zinc-blende GaP (space group F-43m), Nb on Ga's site, charge +1, spin 1/2, about D2d symmetry, nucleus: P with 4 Ga at 2.35 to 2.36 Å, 5.96 Å from the atom with the most spin, mean of 8 alike by PBEsol on HSE06 geometries (remark: the isotropic part lacks core polarization; in a test radical the isotropic part was over 25% off the all-electron value) -> isotropic ³¹P hyperfine coupling constant 7.86 MHz, axial hyperfine parameter b of phosphorus-31 (with A∥ = a + 2b) 1.20 MHz
zinc-blende InP (space group F-43m, no. 216), arsenic-on-indium substitution, charge +1, spin 1/2, about Td symmetry, nucleus: P with 4 In at 2.56 to 2.57 Å, 4.23 Å from the atom with the most spin, mean of 12 alike by DD-PBE0 on HSE06 geometries (remark: the isotropic part lacks core polarization) -> isotropic ³¹P hyperfine coupling constant 19.3 MHz, axial hyperfine parameter b of phosphorus-31 (with A∥ = a + 2b) 3.52 MHz
4H-SiC (space group P63mc), P on C's site next to vanadium (V, which isn't a vacancy) on Si's site, 4H polytype, charge +1, spin 1/2, on the quasi-cubic site of C and the quasi-cubic site of Si, about Cs symmetry, nucleus: P with 3 Si at 2.17 Å and 1 V at 2.31 Å, part of the defect, 2.31 Å from the atom with the most spin by PBEsol on HSE06 geometries (remark: the isotropic part lacks core polarization; in a test radical the isotropic part was over 25% off the all-electron value) -> isotropic ³¹P hyperfine coupling constant -62.3 MHz, axial hyperfine parameter b of phosphorus-31 (with A∥ = a + 2b) -1.65 MHz